{"formula": "LaF2 (lanthanum difluoride)", "sg": "Fm-3m", "xc": "PBE", "magnetic moment [μB/atom]": 0.00}
{"formula": "Sr2NF (strontium nitride fluoride)", "sg": "Fd-3m", "xc": "HSEsol", "volume [Å³/atom]": 18.3}